Computed values

compound; system; method; remark; result
hydroxylated MgO(111), with 13.1 bridging OH per nm², after replacing 6.6 OH per nm² by Br; removal of one surface atom as MgBr2(g), 0.92 nm² cell; r2SCAN+rVV10; "not checked against measurements; a rebuilt layer, which a real surface needn't reach; an upper bound"; ΔE_removal at the most favorable site found, with any ligands drawn from the surface 1.89 eV
amorphous In-Ga-Zn oxide (In:Ga:Zn = 1:3:6); "O atom (bonded to 1 In, 1 Ga and 1 Zn; 3.43 Å from the defect) at an O vacancy (charge 0; the missing O was bonded to 1 In, 1 Ga and 2 Zn; nearest metals In at 1.6 Å, Ga at 1.9 Å, Zn at 2.1 Å, Zn at 2.1 Å and Zn at 3.5 Å)"; LAK on r2SCAN geometries; "such values missed their lab check; a learned potential made the glass"; C_Q(¹⁷O) 2.90 MHz